ordered Zr0.75Ti0.25Te2 [No. 12]
functional: HSE06+D3(BJ)
electronic density of states near the Fermi level (within about 0.4 eV): 0.210 states/eV per atom